Calculations on [Zn(H₃SiO₄)₂(H₂O)₃] in water (trigonal bipyramidal, singlet, ligand bound by 2 O, protonated at O ×6; ligand, in any protonation state: silicate) with B3LYP-D4/C-PCM with 12 explicit outer waters yield a Zn–O(ligand) distance (mean) of 2.012 Å, a mean Zn–O(H2O) bond length of 2.139 Å, a number of hydrogen bonds donated to outer-sphere water molecules of 9 and a number of hydrogen bonds donated to the solute by outer-shell water molecules of 7.